A Sr_{Al} center in 2H-aluminum nitride (charge 0, spin 1/2, about Cs symmetry, nucleus: Al with 4 N at 1.87 to 1.90 Å, 3.2 Å from the atom with the most spin, mean of 2 alike) was studied in r²SCAN on HSE06 geometries, where its quadrupole coupling eQVzz/h of ²⁷Al equals 2.43 MHz and its net spin on the atom (in its Voronoi cell) equals -0.001 electrons.

Within PBEsol on HSE06 geometries, a Ta_{i} center in sapphire (aluminum oxide) (charge +1, spin 1, about S6 symmetry, nucleus: Al with 6 O at 1.83 to 1.98 Å, 3.69 Å from the atom with the most spin, mean of 6 alike) (remark: the sign means little, as η is near 1) is found to have a quadrupole coupling eQVzz/h of ²⁷Al of 3.06 MHz.